DFT results

## gas-phase ion-pair formation e⁻ + GaMe2(OSiH3) → GaMe2⁺ + SiH3O⁻ + e⁻
r²SCAN-D4//ωB97X-D3(BJ) results
remark: not checked against measurements
thermodynamic threshold energy at 0 K: 7.63 eV

## B substituting for Si at the coincidence interface of Si-terminated NiSi2(111) with Ti-terminated TiN(111), solute on an Si site 1.0 Å from the interface, one per 0.88 nm², 7:12 cell match, 10.9° rotation, TiN strain -2.8% and -2.8%
DFT-r2SCAN results
remark: not checked against measurements; an idealized interface, with no sites tried inside the TiN
segregation energy relative to a substitutional site in bulk NiSi₂ (negative = favorable segregation): -0.35 eV

## amorphous In-Ga mixed oxide with a molar In-to-Ga ratio of 1:5, Ga atom (with a share of the trapped electrons; neighbours O at 1.84, 1.90 and 1.94 Å; nearest metal Ga at 2.55 Å; 4.61 Å from the defect) at an O vacancy holding one H (charge -1; as H on metal; the missing O was bonded to 3 Ga; nearest metals Ga at 2.1 Å, Ga at 2.2 Å, Ga at 2.3 Å, Ga at 3.1 Å and Ga at 3.7 Å)
HSE06 ΔSCF on r²SCAN geometries results
remark: not checked against measurements; a learned potential made the glass; metals trap two of the electrons, and in HSE06 such forms are almost never as stable as charge +1; includes a lasting rearrangement of the glass; without the cell's charged background, about 0.2 eV higher per unit of positive charge
Ga 2p core-level binding energy shift relative to the Ga average in the defect-free film: -0.37 eV

## gas-phase reaction H2O + SiF(OSiH3)3 → HF + Si(OH)(OSiH3)3, second reactant: a molecular model of a fluoride; surface modeled: silica
r²SCAN-D4//ωB97X-D3(BJ) results
remark: not checked against measurements
enthalpic barrier at 298 K from infinitely separated reactants along the singlet reaction path: 92.5 kJ mol⁻¹

## AlFI₂(ads) → AlI₂(ads) + F(ads) on Al-terminated Al₃Ta(110)
optB88-vdW//rev-vdW-DF2 results
remark: the same calculation in rev-vdW-DF2 missed its lab check; the top lies below the separated reactants or products
activation energy from the adsorbed reactant: 0.66 eV
apparent activation energy relative to the gas-phase reactant: -1.97 eV

## SiH₃OCH(CH₂N(CH₃)₂)(CH₃)(ad) → dmap(ad) + SiH₃(ad) on the Ni/Si termination of NiSi(111), dmap: 1-dimethylamino-2-propoxide
r²SCAN+rVV10//rev-vdW-DF2 results
remark: not checked against measurements
reaction energy with each species adsorbed separately: -1.34 eV

## amorphous In-Zn mixed oxide with a molar In-to-Zn ratio of 1:1, Zn atom (neighbours O at 1.93, 1.96, 2.05 and 2.06 Å; H at 1.87 Å; nearest metal Zn at 2.77 Å; 1.87 Å from the defect) at interstitial H (charge 0; as H on metal; nearest metals Zn at 1.6 Å, Zn at 1.9 Å, In at 2.4 Å, Zn at 3.1 Å and Zn at 3.2 Å)
LAK on r²SCAN geometries results
remark: a learned potential made the glass; the structure isn't a minimum in HSE06; the isotropic part lacks core polarization; this form is never the stable one in HSE06
contact hyperfine coupling to the Zn-67 nucleus: -26.0 MHz
smallest-magnitude principal component of the zinc-67 hyperfine interaction: -16.9 MHz
principal value of A(⁶⁷Zn) with the second-largest magnitude: -25.7 MHz
largest-magnitude principal component of the zinc-67 hyperfine interaction: -35.3 MHz

## amorphous SiO2 with 4.1 OH per nm², reaction Ru(PhEt)(Et-chd) → Ru(PhEt)* + Et-chd (Ru(PhEt)(Et-chd) = (1-ethyl-1,4-cyclohexadiene)(ethylbenzene)ruthenium) at a full inhibitor layer of (dimethylamino)trimethylsilane (bound by SiMe3(NMe2) + H* → SiC3H9* + C2H7N; 2.8 per nm²), 1.45 nm² cell
optB88-vdW//r²SCAN+rVV10 results
remark: not checked against measurements; a higher saddle may lie on the way; crowded by its periodic images; from a constrained structure, not a true saddle; one patch of a glass that a learned potential made; the constraint may raise the top; the slab has a lower form; the top is only rough
reaction barrier from the adsorbed state: 4.07 eV